- a-InGaZnO$_{4}$ model prepared by cooling at 270 K/ps, Zn atom (bonded to 4 O at 1.88 to 2.11 Å), defect-free, melt-quenched sample 7: LAK on r²SCAN geometries (remark: such values missed their lab check; a learned potential made the glass) quadrupole coupling C_Q of ⁶⁷Zn 24.7 MHz